Simulation summary

Ti4Cr4C3N (I4mm) was studied in LDA (remark: doubtful: it includes the strain energy of another functional's geometry), where its formation energy per atom equals -0.81 eV per atom.

V3WSi2 (Fmm2) was studied in TM, where its formation energy per atom equals -0.49 eV per atom.

Within N12, Cd2PbTe3 (Imm2) (remark: doubtful: it includes the strain energy of another functional's geometry) is found to have a formation energy per atom of -0.28 eV per atom.

Within rev-vdW-DF2, ZrHf2Mg2 (I4/mmm) (remark: doubtful: it includes the strain energy of another functional's geometry) is found to have a formation energy per atom of 0.03 eV per atom.